Calculated properties

formula, space group, case, functional, result
thortveitite-type Sc2Si2O7, -, +0.5% uniaxial strain along [001], r2SCAN, energy relative to the unstrained structure 0.164 meV atom⁻¹; axial stress under uniaxial loading (tensile positive) 0.900 GPa
trigonal Hf2SnSSe5, "P3m1, #156", +0.8% uniaxial strain along [11-20], rVV10, energy relative to the unstrained structure 0.515 meV atom⁻¹; axial stress under uniaxial loading (tensile positive) 0.796 GPa
trigonal ordered Ga0.75Al0.25As0.5Sb0.5, "P3m1, #156", -2% biaxial strain in the (11-20) plane, PBEsol, energy relative to the unstrained structure 7.583 meV atom⁻¹; avg. in-plane stress (+ = tension) -2.452 GPa
cubic Mg2C, "Fm-3m, #225", -1.5% biaxial strain in the (001) plane, PBEsol, energy relative to the unstrained structure 6.197 meV atom⁻¹; avg. in-plane stress (+ = tension) -4.552 GPa